DFT-PBEsol predicts that S replacing F (3-fold site) in beta2-Na2ThF6 (1 out of 18) has a substitution energy of 5.65 eV. vdW-DF gives a (11-20) slab of trigonal Hf2NiCu3Al2 (P3m1, no. 156) (slab thickness = 6.2 Å) a workfunction of 4.27 eV. DFT-r2SCAN predicts that Sn replacing As (next to 1 Al and 3 In) in trigonal InAlAsSb (P3m1, no. 156) (1 out of 8) has a unit cell dimension a of 4.326 Å, a unit-cell edge length c of 14.41 Å, an average of the 4 shortest interatomic distances from the doping site of 2.697 Å and an atomic volume change ΔΩ/Ω0 of 1.350 %. DFT-r2SCAN gives S replacing Sb (7-fold site) in monoclinic Ba5Sb4 (P21/c, no. 14) (1 out of 16) a computed largest eigenvalue gap in the neighborhood of the Fermi level of 0.294 eV and a computed electronic gap between occupied and empty levels of 0.294 eV. HISS predicts that tetragonal Sn2CdS3 (I4/mmm, no. 139) (remark: doubtful) has a computed electronic band gap of 0.24 eV. optB88-vdW gives a (010) slab of monoclinic K2Cd3SnP4 (Cm, no. 8) (slab thickness = 6.4 Å) a workfunction of 4.26 eV. r2SCAN+rVV10 gives the (110) surface of Zr2Ni2In (Cmmm) (7.5 Å film) an average DOS within approximately ±0.2 eV of the Fermi level of 0.934 states/eV per atom. DFT-PBEsol predicts that a (110) slab of monoclinic Sr4Cu2Al3 (C2/m, no. 12) (slab thickness = 7.8 Å) has a specific surface energy of 0.72 J m-2. DFT-PBEsol predicts that orthorhombic SrIn2Bi (Pmmn, no. 59) has a cell volume per atom of 30.6 Å³ per atom. r2SCAN+SOC predicts that Sc3TaNb2C6 (C2/m) has an average DOS within approximately ±0.4 eV of the Fermi level of 0.146 states/eV per atom. DFT (LDA) predicts that a neutral Zn antisite on the Te site (site 4 of 5) in rhombohedral Cd2Zn3Te5 (R3m, no. 160) (pure-element reservoirs, 40-atom supercell) (remark: doubtful: it includes the strain energy of another functional's geometry) has a ΔEf of 3.31 eV. vdW-DF3-opt1 predicts that the (0001) surface of D024 TiPt3 (P63/mmc) (15.7 Å film) (remark: doubtful: it includes the strain energy of another functional's geometry) has a specific surface energy of 2.17 J m-2.